Cu substituting on the Mo site at the (211) twin interface in C11b-type MoSi2, one solute per 0.85 nm² of boundary area / r²SCAN (remark: not checked against measurements) / segregation energy from a substitutional site in bulk MoSi2 (negative if bound) (most stable site): -1.05 eV